Computed values

Measurements on unstrained InP (sphalerite, F-43m) find a band gap of 1.3 eV.
Task: estimate the DFT-PBEsol result for zinc-blende InP (+1.2% uniaxial strain along [111]).
Answer: calculated min. direct gap 0.487 eV

Task: estimate the DFT-HSE06 result for rhombohedral Al4C3.
Answer: calculated min. direct gap 2.911 eV